Gd2BiO2 (I4/mmm), species: O2
functional: DFT-r2SCAN
average E_des (full O2 desorption): 11.90 eV per molecule
relative mass loss Δm/m0 on full O2 removal: 5.8 %